Calculated properties

## BTe (space group Fmm2)
r2SCAN+rVV10 results
remark: doubtful
hole effective mass m<sub>h</sub>* harmonically averaged over directions: 0.273 m₀

## In2ZrI6 (space group R-3)
rev-vdW-DF2 results
remark: doubtful
hole effective mass m<sub>h</sub>* harmonically averaged over directions: 0.648 m₀

## Sb2S2Se (space group R-3m)
HSEsol results
remark: doubtful
hole effective mass m<sub>h</sub>* harmonically averaged over directions: 0.789 m₀

## BaAu<sub>2</sub>HfS<sub>4</sub> (space group I222)
r2SCAN meta-GGA results
hole effective mass m<sub>h</sub>* harmonically averaged over directions: 0.602 m₀

## C10H9BrClNO2 (space group P21), at 4 GPa
r2SCAN+rVV10+SOC results
hole effective mass m<sub>h</sub>* harmonically averaged over directions: 2.751 m₀

## Hg<sub>2</sub>Mg<sub>5</sub>S<sub>4</sub>Se<sub>3</sub> (space group R3m), +1.5% biaxial strain in the (11-20) plane
DFT (PBEsol) results
remark: doubtful: the gap is so narrow that the bands may be inverted
hole effective mass m<sub>h</sub>* harmonically averaged over directions: 0.196 m₀

## Ca4BiTe2Br (space group Cccm)
DFT (PBEsol) results
remark: doubtful: the gap is so narrow that the bands may be inverted
hole effective mass m<sub>h</sub>* harmonically averaged over directions: 0.225 m₀

## C<sub>2</sub>H<sub>2</sub>BClF<sub>3</sub>N (space group P-1), at 1.5 GPa
r2SCAN+D3(BJ)-ATM results
remark: doubtful
hole effective mass m<sub>h</sub>* harmonically averaged over directions: 4.278 m₀

## MgTiO<sub>3</sub> (space group Cmcm)
AM05 results
hole effective mass m<sub>h</sub>* harmonically averaged over directions: 0.757 m₀

## MgBeSi2P4 (space group I-4)
DFT (PBEsol) results
hole effective mass m<sub>h</sub>* harmonically averaged over directions: 0.369 m₀
shear modulus (VRH average): 46.02 GPa
VRH-averaged elastic modulus E: 117.2 GPa
C<sub>11</sub>: 129.2 GPa
C<sub>12</sub>: 61.14 GPa

## Rb<sub>2</sub>CdGeTe<sub>4</sub> (space group I-42m), on the lattice of Cs2CdGeTe4
SCAN results
remark: doubtful
hole effective mass m<sub>h</sub>* harmonically averaged over directions: 0.663 m₀

## CTe<sub>2</sub> (space group P4<sub>2</sub>/mnm), at 1.5 GPa
r2SCAN+D3(BJ) results
hole effective mass m<sub>h</sub>* harmonically averaged over directions: 0.354 m₀

## Mg<sub>2</sub>AlVO<sub>6</sub> (space group R3)
DFT (PBEsol) results
hole effective mass m<sub>h</sub>* harmonically averaged over directions: 1.337 m₀
shear modulus (VRH average): 89.38 GPa
VRH-averaged elastic modulus E: 228.6 GPa
C<sub>11</sub>: 333.7 GPa
C<sub>12</sub>: 135.6 GPa

## K2NiF4-type Ca<sub>2</sub>GeO<sub>4</sub>, -0.75% biaxial strain in the (100) plane
r2SCAN meta-GGA results
hole effective mass m<sub>h</sub>* harmonically averaged over directions: 1.272 m₀
50th-percentile optical transition energy: 9.959 eV
E(ε) − E(0): 1.625 meV per atom
mean in-plane stress σ<sub>∥</sub> (positive = tensile): -2.626 GPa

## Cs<sub>4</sub>Ca<sub>4</sub>AsPSb<sub>2</sub> (space group Aem2)
r2SCAN meta-GGA results
hole effective mass m<sub>h</sub>* harmonically averaged over directions: 2.719 m₀

## BaBi<sub>2</sub>O<sub>6</sub> (space group C2/c)
r2SCAN meta-GGA results
hole effective mass m<sub>h</sub>* harmonically averaged over directions: 2.016 m₀

## In<sub>2</sub>CS (space group I-42d), +3% uniaxial strain along [110]
DFT (PBEsol) results
hole effective mass m<sub>h</sub>* harmonically averaged over directions: 0.155 m₀
50th-percentile optical transition energy: 4.279 eV
E(ε) − E(0): 5.295 meV per atom
uniaxial stress (tension positive): 2.783 GPa

## Mg<sub>2</sub>Sn<sub>5</sub>ZnO<sub>8</sub> (space group P4mm)
r2SCAN+rVV10 results
hole effective mass m<sub>h</sub>* harmonically averaged over directions: 1.498 m₀

## Cs<sub>6</sub>TeSO<sub>8</sub>F<sub>2</sub> (space group F-43m), -3% biaxial strain in the (111) plane
r2SCAN meta-GGA results
remark: doubtful
hole effective mass m<sub>h</sub>* harmonically averaged over directions: 3.416 m₀

## SnSe, 2D form
DFT (PBEsol) results
remark: doubtful
hole effective mass m<sub>h</sub>* harmonically averaged over directions: 0.076 m₀

## Pb2AgCuS2F2 (space group P-4m2)
rSCAN results
hole effective mass m<sub>h</sub>* harmonically averaged over directions: 0.941 m₀

## C10H6Te2 (space group P-1), -1.2% biaxial strain in the (001) plane
r2SCAN+D4+SOC results
hole effective mass m<sub>h</sub>* harmonically averaged over directions: 1.890 m₀

## Ga<sub>2</sub>SeS (space group R3m)
DFT-LDA results
hole effective mass m<sub>h</sub>* harmonically averaged over directions: 0.272 m₀

## Lu<sub>2</sub>Ni<sub>2</sub>O<sub>7</sub> (space group Fd-3m)
r2SCAN meta-GGA results
hole effective mass m<sub>h</sub>* harmonically averaged over directions: 1.463 m₀
shear modulus (VRH average): 124.8 GPa
VRH-averaged elastic modulus E: 314.7 GPa
C<sub>11</sub>: 373.9 GPa
C<sub>12</sub>: 142.1 GPa

## PtN2 (space group Pa-3), +1.5% uniaxial strain along [001], other dimensions held
r2SCAN meta-GGA results
remark: doubtful
hole effective mass m<sub>h</sub>* harmonically averaged over directions: 0.248 m₀

## BaSr2Lu2O6 (space group I4/mmm), on the lattice of BaSr2Sc2O6
DFT-LDA results
hole effective mass m<sub>h</sub>* harmonically averaged over directions: 1.964 m₀

## beta-GaS, +1.5% uniaxial strain along [11-20]
r2SCAN+D4 results
hole effective mass m<sub>h</sub>* harmonically averaged over directions: 0.541 m₀

## C5H4N2O3S2 (space group P-1)
HISS results
remark: doubtful
hole effective mass m<sub>h</sub>* harmonically averaged over directions: 1.957 m₀

## N (space group C2/c), at 2 GPa
GLLB-SC results
remark: doubtful
hole effective mass m<sub>h</sub>* harmonically averaged over directions: 5.084 m₀

## MgCdZn<sub>4</sub>Te<sub>6</sub> (space group P3m1)
TASK results
hole effective mass m<sub>h</sub>* harmonically averaged over directions: 0.401 m₀

## PbAg<sub>2</sub>C<sub>2</sub>O<sub>6</sub> (space group P-3), on the lattice of CaAg2C2O6
DFT-LDA results
hole effective mass m<sub>h</sub>* harmonically averaged over directions: 3.208 m₀

## O (space group R-3m), at 1.5 GPa
rev-vdW-DF2 results
remark: doubtful
hole effective mass m<sub>h</sub>* harmonically averaged over directions: 3.381 m₀